Calculated properties

PbTi3O7 (space group P21/m), N substitutional on O, site 2e at 0.36 0.25 0.48, in the growth that favours it most
functional: r2SCAN with HSE06 band edges
defect formation energy at the valence band maximum (q = +2): 2.44 eV
defect formation energy at the valence band maximum (q = -1): 3.67 eV

NaErS2 (space group R-3m), Cl substitutional on S, in the growth that favours it most
functional: r2SCAN with HSE06 band edges
remark: further charges may be stable
defect formation energy at the valence band maximum (q = +1): -2.25 eV
defect formation energy at the valence band maximum (q = 0): 0.95 eV

GaAl3Sb4 (space group P-43m), Si substitutional on Ga, in the growth that favours it most
functional: r2SCAN+rVV10 with HSE06 band edges
defect formation energy at the valence band maximum (q = +1): 0.13 eV
defect formation energy at the valence band maximum (q = 0): 1.24 eV
defect formation energy at the valence band maximum (q = -1): 2.93 eV

Zr3SiO8 (space group I-42m), N substitutional on O, site 8i at 0.2 0.2 0.42, in the growth that favours it most
functional: r2SCAN with HSE06 band edges
defect formation energy at the valence band maximum (q = +3): -2.58 eV
defect formation energy at the valence band maximum (q = +2): -1.20 eV
defect formation energy at the valence band maximum (q = 0): 2.35 eV
defect formation energy at the valence band maximum (q = -1): 4.24 eV

ZnInPS (space group R3m), P on S's site, in the growth that favours it most
functional: r2SCAN with HSE06 band edges
defect formation energy at the valence band maximum (q = +1): 1.13 eV
defect formation energy at the valence band maximum (q = 0): 0.71 eV
defect formation energy at the valence band maximum (q = -1): 0.76 eV

Be2TeSe (space group I-42d), native Se interstitial, in the growth that favours it most
functional: r2SCAN with HSE06 band edges
defect formation energy at the valence band maximum (q = +2): 3.42 eV
defect formation energy at the valence band maximum (q = +1): 3.87 eV
defect formation energy at the valence band maximum (q = 0): 3.84 eV
defect formation energy at the valence band maximum (q = -1): 6.77 eV
defect formation energy at the valence band maximum (q = -2): 9.48 eV

Sr2YTaO6 (space group P21/c), Pr on Y's site, in the growth that favours it most
functional: r2SCAN with HSE06 band edges
remark: further charges may be stable
defect formation energy at the valence band maximum (q = 0): 0.19 eV

SrSc2O4 (space group Pnma), Cl on O's site, site 4c at 0.29 0.25 0.84, in the growth that favours it most
functional: r2SCAN with HSE06 band edges
remark: further charges may be stable
defect formation energy at the valence band maximum (q = +1): -1.71 eV
defect formation energy at the valence band maximum (q = 0): 2.90 eV

Ag2ScInO4 (space group P-3m1), Zr substitutional on Sc, in equilibrium with the phases into which the crystal would decompose
functional: r2SCAN with HSE06 band edges
defect formation energy at the valence band maximum (q = +1): -0.68 eV
defect formation energy at the valence band maximum (q = 0): 1.45 eV

cation-ordered rock-salt trilithium niobate, native O interstitial, in the growth that favours it most
functional: r2SCAN with HSE06 band edges
defect formation energy at the valence band maximum (q = +2): 0.45 eV
defect formation energy at the valence band maximum (q = +1): 1.30 eV
defect formation energy at the valence band maximum (q = 0): 2.53 eV
defect formation energy at the valence band maximum (q = -2): 9.56 eV

Mg6Se5S (space group C2/m), Se antisite on the S site, in the growth that favours it most
functional: r2SCAN with HSE06 band edges
defect formation energy at the valence band maximum (q = +2): 0.56 eV
defect formation energy at the valence band maximum (q = 0): -0.05 eV

Tb2SiCl2 (space group P-3m1), interstitial Tb, in the growth that favours it most
functional: r2SCAN+rVV10 with HSE06 band edges
remark: further charges may be stable
defect formation energy at the valence band maximum (q = +3): 0.65 eV
defect formation energy at the valence band maximum (q = +2): 0.70 eV